Simulation summary

Formula & System & Theory & Remark & Ge 3d5/2 BE (vs. E$_{vac}$ of the adsorbate-free surface, one-point calibration to experiment) [eV] & XPS chemical shift of Ge 3d5/2 from the substrate component [eV] \\
\hline
bare Ge(100), with buckled dimers (p(2×2)) & surface Ge atom (bonded to 3 Ge, and to Al of the adsorbate; 0.3 Å below the adsorbate-free surface's top heavy atom; one of 2 alike) beside the adsorbed product of the step AlMe2* → AlMe* + Me* (earlier: AlMe3 monomer dissociates at its bond to Me), coverage 0.78 per nm² & HSE06 ΔSCF on r²SCAN+rVV10 geometries & its lab check passed, but had no case like this; a 3p hole stands in for the 3d one; the product may have lower forms & 33.51 & -0.31 \\